First-principles data

C14H17ClO3S in P2_1, #4
functional: r²SCAN+rVV10
effective mass of holes in the a direction: 4.5 m₀
hole effective mass along [010]: 35 m₀

BiSnF5 in Cm, #8
functional: DFT-r2SCAN
hole effective mass at 2 degrees from the crystallographic a direction: 1.2 m₀
hole effective mass along [010]: 4.5 m₀
hole effective mass at 2 degrees from the direction perpendicular to the ab plane: 14 m₀

SrCa2VF8 in P2/m
functional: r²SCAN+U
effective mass of holes in the a direction: 2.3 m₀

CaYInBr6 in P-31c, #163
functional: r²SCAN+rVV10
valence-band hole effective mass within the ab plane: 0.84 m₀
c-axis hole mass mh,c: 0.73 m₀